Calculated properties

formula & space group & case & functional & remark & result \\
\hline
BaSrPt$_{2}$Ge$_{6}$ & No. 38 & under uniaxial strain of -1% in the [001] direction & DFT (r2SCAN) & without LO-TO splitting & maximum zone-center phonon frequency (no LO-TO splitting) 232 cm^-1 \\
Mg$_{4}$ClF$_{7}$ & No. 6 & - & hybrid DFT (HSE06) & - & ΔE$_{f}$ -3.37 eV per atom \\
CsRbK$_{2}$ZnP$_{2}$ & No. 160 & - & DFT (LDA) & - & frequency of the lowest Γ-point optical mode (negative values denote imaginary frequencies) 36.03 cm^-1 \\
VNi & No. 11 & under uniaxial strain of -1.6% in the [010] direction & hybrid DFT (HSE06) & - & average DOS within approximately ±0.2 eV of the Fermi level 0.775 states/eV per atom; mean carrier speed at the Fermi energy 3.809 10⁵ m/s; E$_{strain}$ 2.882 meV/atom; uniaxial tensile stress (negative in compression) -4.868 GPa \\
Li$_{3}$H$_{3}$N$_{2}$ & No. 6 & - & PET-OMat-S (machine-learned potential) & - & atomic volume 8.3 Å³ per atom \\
CoZnSi & No. 11 & with the lattice vectors of CoAlSi & AM05 & - & average DOS within approximately ±0.2 eV of the Fermi level 0.449 states/eV per atom \\
MgScPt & No. 63 & - & BEEF-vdW & - & bulk modulus 92 GPa \\
TiAu$_{5}$ & No. 65 & under 20 GPa & HSEsol & - & net magnetic moment μ 0.18 μ_B/atom \\